According to PBEsol ΔSCF on r2SCAN+rVV10 geometries, an N atom (in C9H17N2Zr; bonded to 2 C and Zr; one of 2 alike) of the adsorbed product of the step O-H* + ZrCp(NMe2)3 → O-Zr(C5H5)(NMe2)2* + HNMe2 on hydroxylated α-Al2O3(0001), with 15.3 bridging OH per nm² (coverage 0.73 per nm²) (remark: not checked against measurements; the product may have lower forms) has a core-level N 1s binding-energy shift (relative to N bonded to 2 C and Zr in gaseous ZrCp(NMe2)3) of -1.72 eV.

At the HSE06 ΔSCF on r2SCAN+rVV10 geometries level, an N atom (in C8H25HfN4; bonded to 2 C and Hf, and to Hf of the surface) of reacted Hf(NMe2)4 (turned into C8H25HfN4 (with H from the slab, on Hf and O)) on hydroxylated (001) surface of monoclinic HfO2 with 7.6 bridging OH groups per nm² (coverage 0.95 per nm²) (remark: not checked against measurements; other products may be lower) shows a core-level N 1s binding-energy shift (relative to N bonded to 2 C and Hf in gaseous Hf(NMe2)4) of -0.01 eV.

According to PBEsol ΔSCF on r2SCAN+rVV10 geometries, an N atom (bonded to 2 C and Hf, and to Al of the surface; one of 2 alike) of intact adsorbed Hf(NMe2)4 on clean (110)-oriented NiAl surface (coverage 1.08 per nm²) (remark: not checked against measurements) has a core-level N 1s binding-energy shift (relative to N bonded to 2 C and Hf in gaseous Hf(NMe2)4, after adding the adsorbate-free surface's work function) of 0.02 eV.

At the PBEsol ΔSCF on r2SCAN+rVV10 geometries level, an N atom (bonded to 2 C and Mo, and to Si of the surface) of intact adsorbed Mo(NMe2)4 on a-Si3N4 with 4.3 NH2/nm² and 4.3 NH/nm² (coverage 0.86 per nm²) (remark: not checked against measurements; one small patch, and a learned potential made the glass; the surface is metastable, as it has a lower form; partly dissociated, with a bond stretched by over 18%; a bond of the surface opens) shows a core-level N 1s binding-energy shift (relative to N bonded to 2 C and Mo in gaseous Mo(NMe2)4) of 0.36 eV.

According to r2SCAN ΔSCF on r2SCAN+rVV10 geometries, an N atom (bonded to 2 H and C, and to Ru of the surface) of intact adsorbed tBuNH2 on clean (110)-oriented RuAl surface (coverage 1.00 per nm²) (remark: not checked against measurements) has a core-level N 1s binding-energy shift (relative to N bonded to 2 H and C in gaseous tBuNH2, after adding the adsorbate-free surface's work function) of -0.05 eV, an initial-state part of the N 1s shift (relative to N bonded to 2 H and C in gaseous tBuNH2, after adding the adsorbate-free surface's work function) of 2.73 eV and a final-state (screening) part of the N 1s shift (relative to N bonded to 2 H and C in gaseous tBuNH2, after adding the adsorbate-free surface's work function) of -2.78 eV.

At the PBEsol ΔSCF on r2SCAN+rVV10 geometries level, an N atom (in C6H16N, which has no bond to the surface; bonded to H and 3 C; donating an H bond to O) of reacted NEt3 (turned into C6H16N (with H from the slab, with no bond to the surface)) on TiN(111), with a full layer of O in the places of the next N, and H on one O in three (coverage 1.08 per nm²) (remark: not checked against measurements; an idealized termination; other products may be lower; the hole is probably overscreened in this small cell; a charge-transfer final state, so the main line may lie higher) shows a core-level N 1s binding-energy shift (relative to N bonded to 3 C in gaseous NEt3, after adding the adsorbate-free surface's work function) of 1.93 eV.

According to RPBE ΔSCF on r2SCAN+rVV10 geometries, an N atom (in C6H18N3Ti; bonded to 2 C and Ti) of the adsorbed product of the step Ti(NMe2)4 → Ti(NMe2)3* + NMe2* on bare Mo(110) surface (coverage 0.89 per nm²) (remark: not checked against measurements; the product may have lower forms; the hole is probably overscreened in this small cell) has a core-level N 1s binding-energy shift (relative to N bonded to 2 C and Ti in gaseous Ti(NMe2)4, after adding the adsorbate-free surface's work function) of -0.32 eV.

According to PBEsol ΔSCF on r2SCAN+rVV10 geometries, an N atom (in a molecule with no bond to the surface; bonded to H and 2 C; accepting an H bond from O) of intact adsorbed HNMe2 on α-cristobalite SiO2(101) with 4.9 single silanols per nm² (coverage 0.61 per nm²) (remark: not checked against measurements) has a core-level N 1s binding-energy shift (relative to N bonded to H and 2 C in gaseous HNMe2) of 0.33 eV.

At the PBEsol ΔSCF on r2SCAN+rVV10 geometries level, an N atom (in C7H20NSi, which has no bond to the surface; bonded to H, 2 C and Si) of reacted SiMe3(NEt2) (turned into C7H20NSi (with H from the slab, with no bond to the surface)) on Ru(0001), with a full layer of H in fcc hollows (coverage 0.99 per nm²) (remark: not checked against measurements; other products may be lower; the hole is probably overscreened in this small cell; a charge-transfer final state, so the main line may lie higher) shows a core-level N 1s binding-energy shift (relative to N bonded to 2 C and Si in gaseous SiMe3(NEt2), after adding the adsorbate-free surface's work function) of 3.18 eV.

At the RPBE ΔSCF on r2SCAN+rVV10 geometries level, an N atom (bonded to 2 C and Ta; N-C 1.45 to 1.46 Å, N-Ta 2.04 Å; one of 2 alike) of intact adsorbed Ta(NMe2)5 on Ir(111) with a quarter monolayer of O adsorbed at fcc hollows in a (2×2) pattern (coverage 0.98 per nm²) (remark: not checked against measurements; at best metastable, as a reacted form is lower; the hole is probably overscreened in this small cell) shows a core-level N 1s binding-energy shift (relative to N bonded to 2 C and Ta in gaseous Ta(NMe2)5, 1.45, 1.45 and 2.04 Å from its heavy neighbours, after adding the adsorbate-free surface's work function) of 0.46 eV.

According to r2SCAN ΔSCF on HSE06 geometries, an N atom (bonded to 1 H at 1.02 Å and 3 Si at 1.79 to 1.90 Å; 3.5 Å from the defect's centre; 3.2 Å into the amorphous Si3N4 from the interface at the metal face (0001) of Al0.25Ga0.75N) at an N vacancy (charge -1; 3.4 Å into the amorphous Si3N4 from the interface at the metal face (0001) of Al0.25Ga0.75N) in a stack of Si3N4 on the polar faces of Al0.25Ga0.75N (remark: atoms' shifts narrowly missed their lab check; one small model of the interface) has a core-level N 1s binding-energy shift (relative to the same atom without the defect) of 1.66 eV.

At the r2SCAN ΔSCF on HSE06 geometries level, an N atom (bonded to 3 Ga at 1.95 to 1.97 Å and 1 Hf at 2.29 Å; 0.9 Å into the GaN from the interface at the N face (000-1) of GaN) in a stack of HfO2 on (0001) GaN (remark: atoms' shifts narrowly missed their lab check; one small model of the interface) shows a core-level N 1s binding-energy shift (relative to the mean line inside the GaN) of -0.35 eV.

At the HSE06 ΔSCF on r2SCAN geometries level, the (N(O)–F(O)) defect complex in monoclinic Hf1 O4 Zr1 [Pc, monoclinic] (polar orthorhombic phase, Hf and Zr in alternate (001) planes, charge +2, on the O site with 2 Hf at 2.04 to 2.13 Å and 1 Zr at 2.17 Å and the O site with 2 Zr at 2.04 to 2.16 Å and 1 Hf at 2.13 Å, atom: N with 1 O at 1.55 Å, 2 Zr at 2.16 to 2.17 Å and 1 Hf at 2.30 Å, part of the defect) (remark: such values missed their lab check) shows a core-level N 1s binding-energy shift (relative to N on O's site at charge -1) of 3.05 eV.

At the HSE06 ΔSCF level, an N atom (bonded to 1 Si at 1.71 Å and 3 Al at 1.85 to 1.98 Å; 0.6 Å into the amorphous Al2O3 from the interface) in a stack of amorphous Al2O3 on an amorphous Si3N4 substrate (remark: atoms' shifts narrowly missed their lab check; one small model of the interface; the band offset between the layers probably has the wrong sign) shows a core-level N 1s binding-energy shift (relative to the mean line inside the amorphous Si3N4) of 0.01 eV.

According to HSE06 ΔSCF on r2SCAN geometries, Al(N) in 2H-AlN (charge -2, atom: N with 4 Al at 1.83 to 1.94 Å, 3.3 Å from the defect) (remark: such values missed their lab check) has a core-level N 1s binding-energy shift (relative to the perfect crystal) of -1.33 eV.

At the HSE06 ΔSCF level, an N atom (bonded to 3 Si at 1.72 to 1.93 Å; 1.9 Å from the defect's centre; 1.3 Å into the amorphous Si3N4 from the interface) at a Si dangling bond (backed by three N) (charge -1; 2.3 Å into the amorphous Si3N4 from the interface) in a stack of SiO2 on Si3N4 (model 2) (remark: atoms' shifts narrowly missed their lab check; one small model of the interface) shows a core-level N 1s binding-energy shift (relative to the same atom without the defect) of -1.50 eV.

At the HSE06 ΔSCF on r2SCAN geometries level, N(Si) in diamond cubic Si [Fd-3m, cubic] (charge +1, atom: N with 4 Si at 2.02 to 2.03 Å, part of the defect) (remark: such values missed their lab check; one k-point can split like atoms by about 0.3 eV) shows a core-level N 1s binding-energy shift (relative to N on Si's site at charge -1) of 2.26 eV.

According to HSE06 ΔSCF on r2SCAN+rVV10 geometries, an N atom (in C3H10NSi; bonded to H and Si, and to 2 Zr of the surface) of reacted SiMe3(NHSiMe3) (split into C3H9Si (on O) and C3H10NSi (on Zr)) on clean (-111) face of ZrO2 in the monoclinic phase (coverage 0.75 per nm²) (remark: not checked against measurements; other products may be lower) has a core-level N 1s binding-energy shift (relative to N bonded to H and 2 Si in gaseous SiMe3(NHSiMe3)) of -1.16 eV.

According to r2SCAN ΔSCF on r2SCAN+rVV10 geometries, an N atom (in C8H23N4Ti; bonded to 2 C and Ti) of reacted Ti(NMe2)4 (split into C8H23N4Ti (on W) and H (on W)) on bare W(110) surface (coverage 0.88 per nm²) (remark: not checked against measurements; other products may be lower; the hole is probably overscreened in this small cell; a charge-transfer final state, so the main line may lie higher) has a core-level N 1s binding-energy shift (relative to N bonded to 2 C and Ti in gaseous Ti(NMe2)4, after adding the adsorbate-free surface's work function) of 0.32 eV and a final-state (screening) part of the N 1s shift (relative to N bonded to 2 C and Ti in gaseous Ti(NMe2)4, after adding the adsorbate-free surface's work function) of -1.79 eV.

According to r2SCAN ΔSCF, an N atom (bonded to 5 Ti at 2.06 to 2.15 Å; 2.4 Å from the defect's centre; in the electrode's outer plane against the amorphous HfO2) at Al on Hf's site (2.4 Å into the amorphous HfO2 from the electrode's outer plane) in a stack of junction of amorphous HfO2 and amorphous SiO2 between TiN(001) slabs with its oxygen content raised by 1.7 atoms per square nanometer (remark: atoms' shifts narrowly missed their lab check; one small model of the interface; includes a wider rearrangement of the stack) has a core-level N 1s binding-energy shift (relative to the same atom without the defect) of -0.12 eV.

According to r2SCAN ΔSCF on HSE06 geometries, an N atom (bonded to 2 Si at 1.74 to 1.75 Å and 1 Ga at 1.92 Å; 3.0 Å from the defect's centre; 1.1 Å into the amorphous Si3N4 from the interface at the Ga face (0001) of GaN) at an N vacancy (charge 0; spin moment 1 μB; 1.4 Å into the GaN from the interface at the Ga face (0001) of GaN) in a stack of slab of GaN with Si3N4-covered polar faces (remark: atoms' shifts narrowly missed their lab check; one small model of the interface; the mean of any spin-split line; includes this model's interface dipole) has a core-level N 1s binding-energy shift (relative to the mean line inside the GaN without the defect) of -0.23 eV.

According to r2SCAN ΔSCF, the (H(i)–Si(B)) defect complex in c-BN (charge 0, atom: N with 3 B at 1.52 to 1.60 Å and 1 Si at 1.71 Å, 1.7 Å from the defect) (remark: such values missed their lab check) has a core-level N 1s binding-energy shift (relative to the perfect crystal) of -0.24 eV, an initial-state part of the N 1s shift (relative to the perfect crystal) of -0.22 eV and a final-state (screening) part of the N 1s shift (relative to the perfect crystal) of -0.02 eV.

At the HSE06 ΔSCF on r2SCAN geometries level, N(Ga) in hexagonal GaN (charge 0, atom: N with 3 N at 1.55 Å, part of the defect) (remark: such values missed their lab check) shows a core-level N 1s binding-energy shift (relative to the perfect crystal) of 3.79 eV.

According to r2SCAN ΔSCF on HSE06 geometries, an N atom (bonded to 1 Al at 1.90 Å and 3 Ga at 1.95 to 1.96 Å; 5.9 Å into the Al0.25Ga0.75N from the interface at the N face (000-1) of Al0.25Ga0.75N) in a stack of slab of Al0.25Ga0.75N with SiO2-covered polar faces (remark: atoms' shifts narrowly missed their lab check; one small model of the interface) has a core-level N 1s binding-energy shift (relative to the mean line inside the Al0.25Ga0.75N) of 0.02 eV.

According to HSE06 ΔSCF on r2SCAN+rVV10 geometries, an N atom (bonded to 2 C and Zr, and to Zn of the surface) of intact adsorbed Zr(NMe2)4 on pristine am-InGaZnO4 surface (coverage 0.86 per nm²) (remark: not checked against measurements; one small patch, and a learned potential made the glass; partly dissociated, with a bond stretched by over 18%) has a core-level N 1s binding-energy shift (relative to N bonded to 2 C and Zr in gaseous Zr(NMe2)4) of 1.58 eV.

At the RPBE ΔSCF on r2SCAN+rVV10 geometries level, an N atom (bonded to 2 H, and to 2 Rh of the surface) of intact adsorbed NH2 on bare Rh(111) surface (coverage 1.01 per nm²) (remark: not checked against measurements) shows a core-level N 1s binding-energy shift (relative to N bonded to 3 H in gaseous NH3, after adding the adsorbate-free surface's work function) of -2.42 eV.

At the r2SCAN ΔSCF on r2SCAN+rVV10 geometries level, an N atom (bonded to 2 C) of intact adsorbed 1,2,4-triazole on bare Cu(111) surface (coverage 1.14 per nm²) (remark: not checked against measurements; a charge-transfer final state, so the main line may lie higher) shows a core-level N 1s binding-energy shift (relative to N bonded to 2 C in gaseous triazole, after adding the adsorbate-free surface's work function) of -0.83 eV and a final-state (screening) part of the N 1s shift (relative to N bonded to 2 C in gaseous triazole, after adding the adsorbate-free surface's work function) of -2.17 eV.

According to LAK ΔSCF on r2SCAN geometries, an N atom (bonded to 5 Ti at 2.02 to 2.13 Å; 2.7 Å from the defect's centre; 2.3 Å into the electrode from the electrode's outer plane) at Si on Ti's site (0.4 Å outside the electrode's outer plane) in a stack of MIM structure with a monoclinic HfO2(010) dielectric, TiN(001) electrodes and 3.7 × 10¹⁴ cm⁻² of excess O (remark: atoms' shifts narrowly missed their lab check; one small model of the interface) has a core-level N 1s binding-energy shift (relative to the same atom without the defect) of -0.57 eV.

At the HSE06 ΔSCF on r2SCAN geometries level, N on As's site next to Si on As's site in zinc-blende GaAs [F-43m] (charge -1, atom: N with 4 Ga at 2.05 to 2.10 Å, part of the defect) (remark: such values missed their lab check; one k-point can split like atoms by about 0.3 eV) shows a core-level N 1s binding-energy shift (relative to N on As's site at charge 0) of -0.28 eV.

At the r2SCAN ΔSCF level, Ge on C's site next to N on C's site in C [Fd-3m] (charge -1, atom: N with 2 C at 1.38 Å and 1 Ge at 1.71 Å, part of the defect) (remark: such values missed their lab check) shows a core-level N 1s binding-energy shift (relative to N on C's site at charge +1) of -6.55 eV, an initial-state part of the N 1s shift (relative to N on C's site at charge +1) of -7.07 eV and a final-state (screening) part of the N 1s shift (relative to N on C's site at charge +1) of 0.52 eV.

According to HSE06 ΔSCF on r2SCAN+rVV10 geometries, an N atom (in C6H18HfN3; bonded to 2 C and Hf; one of 3 alike) of the adsorbed product of the step Ge-H* + Hf(NMe2)4 → Ge-Hf(NMe2)3* + HNMe2 on Ge(100)-(2×1), with one H on each dimer atom (coverage 0.78 per nm²) (remark: not checked against measurements; the product may have lower forms) has a core-level N 1s binding-energy shift (relative to N bonded to 2 C and Hf in gaseous Hf(NMe2)4) of -0.05 eV.

At the r2SCAN ΔSCF on r2SCAN+rVV10 geometries level, an N atom (in C6H18N3Zr; bonded to 2 C and Zr) of the adsorbed product of the step O-H* + Zr(NMe2)4 → O-Zr(NMe2)3* + HNMe2 on hydroxylated (0001) surface of wurtzite ZnO with 5.6 bridging OH groups per nm² (coverage 0.92 per nm²) (remark: not checked against measurements; the slab has an unscreened polarization field; the product may have lower forms) shows a core-level N 1s binding-energy shift (relative to N bonded to 2 C and Zr in gaseous Zr(NMe2)4) of -1.83 eV, an initial-state part of the N 1s shift (relative to N bonded to 2 C and Zr in gaseous Zr(NMe2)4) of -0.96 eV and a final-state (screening) part of the N 1s shift (relative to N bonded to 2 C and Zr in gaseous Zr(NMe2)4) of -0.87 eV.